First-principles data

crystal  space group  method  result
Bi4Au3La3  I-43d  r2SCAN+rVV10  quadrupole coupling size (Bi) 502 MHz; highest NQR line (Bi) 83.6 MHz
CoRbH4  C2/m  r²SCAN  quadrupole coupling size (Co) 101 MHz; highest NQR line (Co) 21.6 MHz
GaCaSb  Pnma  r2SCAN+rVV10  quadrupole coupling size (Ga) 18.9 MHz; highest NQR line (Ga) 9.71 MHz; field gradient Vzz (Sb) -18.8 ×10²¹ V/m²; field gradient's asymmetry (Sb) 0.29; quadrupole coupling size (Sb) 247 MHz; highest NQR line (Sb) 72.8 MHz
GaAg2LaGe  P4/nmm  r²SCAN  quadrupole coupling size (Ga) 22.4 MHz; highest NQR line (Ga) 11.2 MHz; field gradient Vzz (Ge) 4.42 ×10²¹ V/m²; field gradient's asymmetry (Ge) 0.00; quadrupole coupling size (Ge) 21.0 MHz; highest NQR line (Ge) 3.49 MHz
NiScB3  Cmcm  r²SCAN  quadrupole coupling size (Ni) 11.0 MHz; highest NQR line (Ni) 5.73 MHz
IrBaAsF  P4/nmm  r²SCAN  quadrupole coupling size (As) 56.1 MHz; highest NQR line (As) 28.1 MHz; field gradient Vzz (F) 1.62 ×10²¹ V/m²; field gradient's asymmetry (F) 0.00
CoNbTi  Cmcm  r²SCAN  quadrupole coupling size (Nb) 7.13 MHz; highest NQR line (Nb) 1.16 MHz; field gradient Vzz (Co) -2.13 ×10²¹ V/m²; field gradient's asymmetry (Co) 0.09; quadrupole coupling size (Co) 21.7 MHz; highest NQR line (Co) 4.64 MHz
Pd7ScGe2  I4/mmm  r²SCAN  quadrupole coupling size (Ge) 6.05 MHz; highest NQR line (Ge) 1.01 MHz
C4H6ClNO6S2  P212121  r2SCAN+rVV10  quadrupole coupling size (Cl) 61.8 MHz; highest NQR line (Cl) 31.5 MHz
KPdS2O8  C2/m  r²SCAN  quadrupole coupling size (S) 5.28 MHz; highest NQR line (S) 2.73 MHz
LaMgRhGe2  I-4m2  r²SCAN  quadrupole coupling size (Ge) 36.5 MHz; highest NQR line (Ge) 5.78 MHz
VCu2Zn3  P4/mmm  r²SCAN  quadrupole coupling size (Cu) 9.68 MHz; highest NQR line (Cu) 4.84 MHz
Ga6PdCa2  C2/m  r²SCAN  quadrupole coupling size (Pd) 27.2 MHz; highest NQR line (Pd) 7.99 MHz
Au3NiLa2Ge4  P-4m2  r²SCAN  quadrupole coupling size (Ni) 2.34 MHz; highest NQR line (Ni) 1.17 MHz
Ga3RhCa3Ge2  P-62m  r²SCAN  quadrupole coupling size (Ge) 78.9 MHz; highest NQR line (Ge) 13.1 MHz
Al2Ga2Pr  I4/mmm  r²SCAN  quadrupole coupling size (Al) 3.71 MHz; highest NQR line (Al) 1.11 MHz
Sn2Cr3V3  R32  r²SCAN  quadrupole coupling size (Cr) 5.18 MHz; highest NQR line (Cr) 2.78 MHz; field gradient Vzz (Sn) 3.73 ×10²¹ V/m²; field gradient's asymmetry (Sn) 0.17
CrInSbO6  P42nm  r2SCAN+U  quadrupole coupling size (Cr) 33.7 MHz; highest NQR line (Cr) 17.1 MHz; field gradient Vzz (Sb) 4.91 ×10²¹ V/m²; field gradient's asymmetry (Sb) 0.20; quadrupole coupling size (Sb) 64.4 MHz; highest NQR line (Sb) 19.2 MHz
perovskite HfSrS3  -  r²SCAN  quadrupole coupling size (Hf) 894 MHz; highest NQR line (Hf) 180 MHz
Rb2SrYbAs2  P-4m2  r2SCAN+rVV10  quadrupole coupling size (Sr) 31.1 MHz; highest NQR line (Sr) 5.18 MHz; field gradient Vzz (As) -5.12 ×10²¹ V/m²; field gradient's asymmetry (As) 0.30; quadrupole coupling size (As) 38.5 MHz; highest NQR line (As) 19.5 MHz
VTaMg2O6  P21/m  r2SCAN+U  quadrupole coupling size (V) 10.4 MHz; highest NQR line (V) 2.23 MHz
Na2NiN6H14  I4/m  r2SCAN+rVV10  quadrupole coupling size (Ni) 44.7 MHz; highest NQR line (Ni) 22.4 MHz
AlIn2Hf5  I4/mmm  r²SCAN  quadrupole coupling size (Al) 1.08 MHz; highest NQR line (Al) 0.325 MHz
C22H14Br2F4N6O2Zn  C2  r2SCAN+rVV10  quadrupole coupling size (O) 9.56 MHz; highest NQR line (O) 2.86 MHz; field gradient Vzz (Br) 24.2 ×10²¹ V/m²; field gradient's asymmetry (Br) 0.06; quadrupole coupling size (Br) 181 MHz; highest NQR line (Br) 90.5 MHz